Computed values

- rhombohedral Co$_{3}$PtSi$_{4}$ (R3): LDA DOS within ~0.4 eV of E$_{F}$ 0.361 states/eV per atom
- hexagonal MoVS$_{4}$ (P$\bar{6}$m2), substitutional As on the S site (next to 3 Mo), 6.25% As substitution: PBE+D3(BJ) DOS within ~0.4 eV of E$_{F}$ 0.440 states/eV per atom, spin polarization near the Fermi level -19.23 %, total magnetization of the cell 2.877 μ_B, largest atomic spin magnetic moment 0.707 μ_B
- rock-salt NiO: PW91 (remark: not the ground state) DOS within ~0.4 eV of E$_{F}$ 0.734 states/eV per atom, spin polarization near the Fermi level -13.96 %
- corundum-type V2O3 (R-3c), neutral V interstitial, 40-atom cell: r2SCAN DOS within ~0.4 eV of E$_{F}$ 0.540 states/eV per atom, spin polarization near the Fermi level -8.59 %, total magnetization of the cell 0.800 μ_B, largest atomic spin magnetic moment 1.436 μ_B
- Ti2NbTa2C5 (R3m), Hf substituting for Ta (site 2 of 2), 16.7% Hf: PBE DOS within ~0.4 eV of E$_{F}$ 0.285 states/eV per atom
- orthorhombic Nb$_{2}$WMoSe$_{8}$ (Pmm2): optB88-vdW DOS within ~0.4 eV of E$_{F}$ 0.476 states/eV per atom
- PdTaNbS$_{6}$, freestanding sheet: PBE DOS within ~0.4 eV of E$_{F}$ 0.153 states/eV per atom, enthalpy of mixing from the two-dimensional end members PdNb$_{2}$S$_{6}$ and PdTa$_{2}$S$_{6}$ of the same structure type 0.035 meV per atom
- VN (P63/mmc): WC DOS within ~0.4 eV of E$_{F}$ 0.474 states/eV per atom
- tetragonal ScTaGe$_{2}$Te$_{2}$ (P4mm): PBEsol DOS within ~0.4 eV of E$_{F}$ 0.314 states/eV per atom
- trigonal TaMoSe$_{3}$Te (P3m1): LDA (remark: doubtful) DOS within ~0.4 eV of E$_{F}$ 0.472 states/eV per atom
- hexagonal BaSrZn$_{2}$Ge$_{2}$ (P$\bar{6}$m2), neutral native Ge interstitial, cell size N$_{atoms}$ = 24: WC DOS within ~0.4 eV of E$_{F}$ 0.366 states/eV per atom
- monoclinic Ta$_{3}$Nb$_{2}$C$_{5}$ (C2/m), substitutional Hf on the Ta site (site 2 of 2), 11.1% Hf substitution: LDA DOS within ~0.4 eV of E$_{F}$ 0.335 states/eV per atom
- rhombohedral MoSn$_{3}$S$_{8}$ (R$\bar{3}$m), substitutional Sb on the S site (next to 3 Sn), 1 out of 16: PBE (remark: doubtful: the average over energy may be far from the value at the Fermi level itself, and can even change the other way) DOS within ~0.4 eV of E$_{F}$ 0.367 states/eV per atom
- CoCuRh4O8 (F-43m): r2SCAN+rVV10 (remark: doubtful) DOS within ~0.4 eV of E$_{F}$ 0.358 states/eV per atom, spin polarization near the Fermi level -47.72 %
- rhombohedral AlCu (R$\bar{3}$m), neutral missing Al atom, cell size N$_{atoms}$ = 32: PBEsol DOS within ~0.4 eV of E$_{F}$ 0.354 states/eV per atom
- orthorhombic Ge$_{2}$SiC (Pmm2), substitutional P on the C site, 12.5% P substitution: PBE (remark: doubtful: the cells may differ in a second way, such as a distortion that only some of them made, so their differences needn't come from the stated change) DOS within ~0.4 eV of E$_{F}$ 0.170 states/eV per atom
- orthorhombic Au$_{4}$In$_{7}$Sb (Amm2): vdW-DF-cx DOS within ~0.4 eV of E$_{F}$ 0.347 states/eV per atom
- Sr2TiNbO6 (I4/m), Ca substituting for Sr, 1 in 6: SCAN DOS within ~0.4 eV of E$_{F}$ 0.219 states/eV per atom
- monoclinic TiVSi$_{4}$ (C2), substitutional Zr on the Ti site, 1 out of 6: rev-vdW-DF2 DOS within ~0.4 eV of E$_{F}$ 0.488 states/eV per atom
- B2 NiAl (Pm$\bar{3}$m), neutral H in an interstitial position, cell size N$_{atoms}$ = 32: PBEsol DOS within ~0.4 eV of E$_{F}$ 0.386 states/eV per atom
- cubic LiRhAl$_{2}$ (Fm$\bar{3}$m): vdW-DF-cx DOS within ~0.4 eV of E$_{F}$ 0.372 states/eV per atom
- cubic Hf$_{4}$CN$_{3}$ (Pm$\bar{3}$m), substitutional S on the C site, 1 out of 4: r2SCAN DOS within ~0.4 eV of E$_{F}$ 0.290 states/eV per atom
- ZrSnTe$_{4}$, neutral missing Te atom (next to 1 Sn and 2 Zr) in a sheet, cell size N$_{atoms}$ = 36: PBEsol DOS within ~0.4 eV of E$_{F}$ 0.346 states/eV per atom
- cubic SrCd (Pm$\bar{3}$m), substitutional In on the Cd site, 12.5% In substitution: RPBE (remark: doubtful: the k-mesh, or the interpolation on it, may be too coarse) DOS within ~0.4 eV of E$_{F}$ 0.709 states/eV per atom
- CsOs2O6 (I41/amd): PBE (remark: doubtful: the average over energy may be far from the value at the Fermi level itself, and can even change the other way) DOS within ~0.4 eV of E$_{F}$ 0.599 states/eV per atom
- orthorhombic HfVO$_{4}$ (F222): PBEsol (remark: doubtful) DOS within ~0.4 eV of E$_{F}$ 0.440 states/eV per atom, spin polarization near the Fermi level 91.80 %
- tetragonal Na$_{2}$Zn$_{2}$AsSb (P4mm): PBEsol (remark: doubtful) DOS within ~0.4 eV of E$_{F}$ 0.070 states/eV per atom
- rock-salt CdO: PBE DOS within ~0.4 eV of E$_{F}$ 0.046 states/eV per atom
- trigonal Cu$_{2}$FeSSe$_{2}$ (P3m1): RPBE DOS within ~0.4 eV of E$_{F}$ 0.484 states/eV per atom, spin polarization near the Fermi level -10.66 %, largest atomic spin magnetic moment 2.583 μ_B
- orthorhombic PdPt$_{3}$Si$_{4}$ (Amm2): PBEsol DOS within ~0.4 eV of E$_{F}$ 0.171 states/eV per atom
- D023 HfAl3 (I4/mmm), Ta substituting for Hf, 1 in 10: r2SCAN DOS within ~0.4 eV of E$_{F}$ 0.266 states/eV per atom
- TaMoCo6 (P-6m2): LDA DOS within ~0.4 eV of E$_{F}$ 0.973 states/eV per atom